LaCo4Cu (P-6m2) was studied in r²SCAN, where its absolute value of eQV_zz/h at the copper nucleus equals 28.2 MHz and its highest nuclear quadrupole resonance frequency of copper equals 14.1 MHz. RbNiIO6 (P312) was studied in r²SCAN, where its principal component of the electric field gradient at the rubidium site equals -8.69 ×10²¹ V/m², its Rb quadrupolar asymmetry parameter ηQ equals 0.00, its absolute value of eQV_zz/h at the rubidium nucleus equals 28.0 MHz, its highest nuclear quadrupole resonance frequency of rubidium equals 14.0 MHz, its principal component of the electric field gradient at the nickel site equals 1.64 ×10²¹ V/m² and its Ni quadrupolar asymmetry parameter ηQ equals 0.00.